FeAcGe2O7 [P3121, trigonal] was studied in r2SCAN+U, where its net magnetic moment μ equals 0.0 μB/atom.